Calculated properties

formula  space group  theory  remark  formation energy [eV per atom]  observed
W5Ta  P2/m  r2SCAN+rVV10  doubtful: it includes the strain energy of another functional's geometry  -0.05  -
Co10ZrCa  P6/mmm  DFT (PBE)  -  0.00  -
Al2Co  I4/mmm  RPBE  -  -0.41  -
GeTi3O8  C2  vdW-DF-cx  doubtful: it includes the strain energy of another functional's geometry  -2.65  -
MnAuRb2Cl6  P-3m1  DFT (PBEsol)  doubtful: it includes the strain energy of another functional's geometry  -1.18  -
InSbSeTe2  Cm  r2SCAN+rVV10  doubtful: it includes the strain energy of another functional's geometry  -0.29  -
Pd2Ni2GeSi3  Pm  PET-OMat-S (machine-learned potential)  -  -0.44  -
α-cristobalite GeO2  P41212  SevenNet-0+D3(BJ) (machine-learned potential)  -  -1.69  GeO2 (phase not stated): formation enthalpy = -128.6 kcal/mol, or -1.859 eV/atom (298 K)
BaPbZr2O6  Pmm2  DFT (PBEsol)  -  -2.95  -
VTa5N6  Cm  PET-OMAD-S (machine-learned potential)  -  -1.28  -
CuIrV2Sc2  P4/mmm  SevenNet-l3i5 (machine-learned potential)  -  -0.17  -
HgPbSe2  P3m1  DFT (LDA)  doubtful: it includes the strain energy of another functional's geometry  -0.22  -